Calculations on holes in the valence band of Sr3P14 (strontium phosphide) (P21/c) with r2SCAN+SOC yield a largest ratio of power factor to scattering time at 600 K of 21 ×10¹⁰ W/(m K² s).
Calculations on RhPd12Pt3 (P4/mmm) with r2SCAN+SOC yield a Rh orbital moment for magnetization along the c axis of 0.121 Bohr magnetons and a μ_orb of Rh (spins ∥ a) of 0.113 Bohr magnetons.
With r2SCAN with HSE06 band edges, we obtain for vanadium on the indium site in wolframite-type indium vanadate (in the growth that favours it most) (remark: further charges may be stable) a formation energy with the Fermi level at midgap of -1.19 eV.
Calculations on conduction electrons in Zn3In2S6 (zinc indium sulfide) (P3m1) with r2SCAN+SOC (remark: The undoped crystal's own electrons and holes change the coefficient by 10 μV/K or more up to 10¹⁸ per cm³ at 600 K and up to 10¹⁹ at 900 K, and the second set's often at heavier doping and lower temperature too. Those values hang on the gap, and on giving electrons and holes the same relaxation time. r2SCAN usually makes a gap too narrow. HSE06 gives these bands a gap of 0.74 eV) yield a maximum PF/τ at 300 K with a Seebeck coefficient of at least 100 μV/K in magnitude of 1.6 ×10¹⁰ W/(m K² s), a maximum PF/τ at 600 K with a Seebeck coefficient of at least 100 μV/K in magnitude of 3.9 ×10¹⁰ W/(m K² s) and a maximum PF/τ at 900 K with a Seebeck coefficient of at least 100 μV/K in magnitude of 20 ×10¹⁰ W/(m K² s).
With r2SCAN+rVV10 with HSE06 band edges, we obtain for fluorine on the nitrogen site in PNF2 (Cmc21) (in the growth that favours it most) (remark: further charges may be stable) a defect formation energy at the valence band maximum (q = +1) of -0.34 eV and a defect formation energy at the valence band maximum (q = 0) of 1.31 eV.
Calculations on La3CuSe6 (P21/m) with r2SCAN+rVV10 shifted to the HSE06 gap yield a direct-transition absorption coefficient α(589 nm) of 18 per μm.
Calculations on the 193Ir nuclear gamma resonance (NGR) spectrum of Ca-Zr-Ir-Al compound CaZrIr2Al (I-4m2) with r2SCAN meta-GGA yield a quadrupole splitting ΔE_Q of Ir of -3.37 mm/s, an EFG V_zz (Ir) of -20.0 ×10²¹ V/m² and a quadrupole asymmetry parameter for iridium of 0.77.
With r2SCAN+rVV10, we obtain for K2AuTaS4 (potassium gold tantalum sulfide) (Fddd) an EFG V_zz (Au) of -14.3 ×10²¹ V/m² and a quadrupole asymmetry parameter for gold of 0.12.
Calculations on the 197Au nuclear gamma resonance (NGR) spectrum of La-Pd-Au-Sn compound La2Pd4AuSn3 (P-4m2) with r2SCAN meta-GGA yield a quadrupole splitting ΔE_Q of Au of 1.69 mm/s, an EFG V_zz (Au) of 16.0 ×10²¹ V/m² and a quadrupole asymmetry parameter for gold of 0.00.
Calculations on a GaSb (111)A/Sb2TeSe2 (0001) junction with r2SCAN+rVV10 yield a work of separation of 0.46 J/m^2 and a minimum interfacial distance of 2.88 Å.
Calculations on the Pd-Au-Sn compound PdAuSn4 (P21/c) with r2SCAN meta-GGA yield a modulus of the gold nuclear quadrupole coupling e²Qq/h of 237 MHz and a highest ν_NQR(Au) of 123 MHz.
With r2SCAN meta-GGA, we obtain for the Nb-V-Mn compound NbV2Mn3 (P4/mmm) (remark: may be wrong, to judge by measurements) a mean-field ordering temperature of 3580 K and a Weiss constant θ of -5080 K.
With r2SCAN meta-GGA, we obtain for the 197Au nuclear gamma resonance (NGR) spectrum of Pd4AuSb (palladium gold antimonide) (C2/m) a quadrupole splitting ΔE_Q of Au of 1.74 mm/s, an EFG V_zz (Au) of 15.9 ×10²¹ V/m² and a quadrupole asymmetry parameter for gold of 0.44.
With r2SCAN meta-GGA, we obtain for a neutral vacancy on the selenium sublattice in bismuth selenite (P21/c) (site 4e at 0.07 0.72 0.12, Se-rich) a defect formation enthalpy ΔH_f of 3.9 eV.
With r2SCAN+U, we obtain for RbEuCl3 (rubidium europium chloride) (R3c) a Weiss constant θ of -1.3 K.
Calculations on nitrogen on the oxygen site in baddeleyite-type tantalum oxynitride (in the growth that favours it most) with r2SCAN with HSE06 band edges (remark: further charges may be stable) yield a defect formation energy at the valence band maximum (q = +2) of 0.27 eV.